r2SCAN run on La2ZrO5 (Pnma) finished: net magnetic moment μ = 0.0 μ_B/atom
r2SCAN run on anti-bixbyite Mg₃N₂ finished: net magnetic moment μ = 0.0 μ_B/atom
r2SCAN run on monoclinic Ba₃ZrO₅ (C2/c) finished: net magnetic moment μ = 0.0 μ_B/atom
r²SCAN+rVV10 run on monoclinic HfInBiSe (C2/c) finished: net magnetic moment μ = 0.0 μ_B/atom
r2SCAN run on FeScAlVN4 (Cm) finished: net magnetic moment μ = 0.0 μ_B/atom
r2SCAN run on monoclinic GaAlO₃ finished: net magnetic moment μ = 0.0 μ_B/atom
r2SCAN run on tetragonal Ti₄O₄N (I4/m) finished: net magnetic moment μ = 0.0 μ_B/atom
r²SCAN+U run on triclinic Cu₂PtRuO₅ (P1̄) finished: net magnetic moment μ = 0.0 μ_B/atom